Computed values

Crystal, Symmetry, Functional, Result
Zn3AuPdNiZr3, "P-6, no. 174", r2SCAN meta-GGA, cell volume per atom 16.9 Å3/atom
C26H31NO3, "P1, no. 1", r2SCAN+rVV10, cell volume per atom 8.4 Å3/atom
intermetallic Ag4AuGa, "Amm2, no. 38", r2SCAN meta-GGA, mean interband ε″ (800–2500 nm) 61
intermetallic Ba3CuGa3, "C2/m, no. 12", r2SCAN meta-GGA, n(Ga 4p) per atom summed over filled states 2.8; EF-referenced center of mass of the occupied Ga 4p partial DOS -1.51 eV